* BiAsF₁₀ (space group P4/m): r2SCAN+D3(BJ) (remark: doubtful: it includes the strain energy of another functional's geometry) energy of mixing from BiF5 and AsF5 in the I4/m structure 38.36 meV/atom